Calculated properties

At the GGA-PBE level, substitutional Ge on the Ga site (Ge_Ga) (site 3 of 3) in Ga3Al3As5Sb [P3m1] (11.1% Ge substitution) shows a computed gap between the highest occupied and lowest unoccupied levels of 0.000 eV. At the rVV10 level, SnW3S4Se4 [P-6m2] (remark: doubtful: the cell and its end members may not have kept one structure) shows an enthalpy of mixing ΔH_mix from the P-6m2 end members WSSe and SnSSe of 56.70 meV/atom. At the GGA-PBE level, a 2D slab of Sb2Se3 shows a CBM depth below vacuum of 4.46 eV. At the PBE+D3(BJ) level, a 2D slab of HfTiS2Se2 [Pm] (thickness of 2 layers) shows a cleavage energy Ecl of 0.49 J/m2. According to r2SCAN+rVV10, a 2D slab of Bi2Sb2SeTe5 [C2/m] (thickness of 2 layers) has a CBM depth below vacuum of 4.42 eV. According to RPBE, the (010) surface of AlTaO4 [C2/c] (5.0 Å film) (remark: doubtful: it includes the strain energy of another functional's geometry) has a specific surface energy of 1.06 J/m2. At the GGA-PBEsol level, substitutional Ni on the Au site (Ni_Au) in A15 V3Au [Pm-3n] (1 of 8 replaced) shows an energy of substitution of -0.27 eV. At the RPBE level, Mg5S4Te [R-3m] (remark: doubtful: it includes the strain energy of another functional's geometry) shows an E_f of -1.22 eV per atom. According to GGA-PBEsol, a film, in (11-20) orientation, of AlCu (~10 Å thick) has a workfunction of 4.13 eV. According to GGA-PBEsol, neutral antisite Ga on the Sb sublattice (Ga_Sb) (site 1 of 6) in Ga2AlSb3 [P3m1] (periodic cell with 36 atoms) has an average outward displacement of the defect's nearest neighbors of -0.169 Å and a largest displacement of a host atom of 0.174 Å. According to GGA-PBE, substitutional B on the Ge site (B_Ge) (site 2 of 2) in GeO2 [Cmmm] (25% B doping, +0.75% biaxial strain in the (110) plane) has an a-axis lattice constant of 6.497 Å, a b lattice parameter of 6.396 Å, a c of 2.929 Å and a ⟨dNN⟩ (dopant site, 6-fold coordination) of 2.017 Å. At the SevenNet-0 (machine-learned potential) level, substitutional Cu on the Mg site (Cu_Mg) in MgAl2S2Se2 [R-3m] (ε_biaxial = -2.4%, strain plane (0001) in the ordered-cell basis, doping level 1/4) (remark: doubtful: it includes the strain energy of another functional's geometry) shows an energy of substitution of 3.22 eV. According to HSE06@PBE, the (0 1 0) surface of In2Ga2AlAs5 [Cm] (thickness t = 8.2 Å) has a CBM depth below vacuum of 3.71 eV. According to PET-OMAD-S+D3(BJ) (machine-learned potential), neutral antisite Se on the Sb sublattice (Se_Sb) in tetradymite-type Sb2SeTe2 (+2% biaxial (0001) strain, 35-atom supercell, elemental reference states) has an E_form of 0.94 eV. According to GGA-PBEsol, Ga6P3Sb2As [Pm] has a shear modulus (VRH average) of 41.90 GPa, an E_Hill of 104.3 GPa, an enthalpy of mixing ΔH_mix from the Pm end members Ga2PAs and Ga2PSb of 14.13 meV/atom, a VRH Poisson's ratio of 0.245, an empirically estimated Vickers hardness of 6.327 GPa and a longitudinal wave speed cL in a polycrystal of 4.997 km s⁻¹. At the GGA-PBEsol level, TiGeSi [C2/c] shows an electronic density of states near the Fermi level (within about 0.2 eV) of 0.366 states/eV per atom.